DFT results

phonons at Γ and the response to a field (r2SCAN+rVV10) run on ilmenite NaBiO3 [R-3] finished: ε_s (AMSET input) = 9.4, effective POP energy = 54 meV
phonons at Γ and the response to a field (r2SCAN) run on spinel CuInSnS4 [Imma, #74] finished: ε_s (AMSET input) = 14.1, effective POP energy = 32 meV
phonons at Γ and the response to a field (r2SCAN) run on Ag2InGaS4 [I-4, #82] finished: ε_s (AMSET input) = 9.4, effective POP energy = 35 meV
phonons at Γ and the response to a field (r2SCAN+rVV10) run on RbKTe [P4/nmm, #129] finished: ε_s (AMSET input) = 7.7, effective POP energy = 12 meV
phonons at Γ and the response to a field (r2SCAN) run on Ba5OS4 [I4, #79] finished: ε_s (AMSET input) = 28.2, effective POP energy = 28 meV
phonons at Γ and the response to a field (r2SCAN) run on aragonite CaCO3 [Pnma] finished: ε_s (AMSET input) = 9.1, effective POP energy = 49 meV
phonons at Γ and the response to a field (r2SCAN+rVV10) run on Zn3BeTe4 [I-42m, #121], temperature: 900, bands: hse06, carriers: holes, doping: 19 finished: ε_s (AMSET input) = 9.9, effective POP energy = 27 meV
phonons at Γ and the response to a field (r2SCAN) run on TlUO2(HSeO3)(SeO3) [P21/c, #14] finished: ε_s (AMSET input) = 11.3, effective POP energy = 30 meV